Sn₂HfS₃Se₃, neutral antisite Sn on the Se sublattice (next to 2 Hf and 1 Sn) in a sheet, simulation box of 27 atoms | HISS | calculated largest gap near EF 1.133 eV | calculated energy gap between occupied and unoccupied states 0.186 eV
tetragonal AgAuSc(110) surface (No. 123), 7.4-Å-thick slab | r2SCAN+SOC (remark: doubtful: it includes the strain energy of another functional's geometry) | γ_surf 1.20 J/m^2
tetragonal Nb₂S (No. 129) | GFN1-xTB (tight binding) (remark: doubtful: it relaxed to a cell whose proportions differ from the given one's by over 8%) | calculated bandgap energy 0.00 eV
monoclinic PbCaSr₂Se₄ (No. 10), Bi-for-Pb substitution, site fraction 1/4 | r2SCAN | substitutional energy 2.14 eV
tetragonal AlGa₂CuSr(100) surface (No. 119), 8.4-Å-thick slab | MACE-MPA-0 (machine-learned potential) | γ_surf 0.86 J/m^2
tetragonal CuNi₂Hf(100) surface (No. 139), 7.5-Å-thick slab | mBEEF | electronic DOS in a window of about ±0.2 eV centered on the Fermi energy 0.823 states/eV per atom
monoclinic Mo₂W₂V₇(001) surface (No. 12), 5.7-Å-thick slab | r2SCAN | vacuum work function 3.89 eV
tetragonal SnAl₂Ag₉ (No. 123) | PBEsol | cell parameter a 4.085 Å | unit-cell parameter c 12.14 Å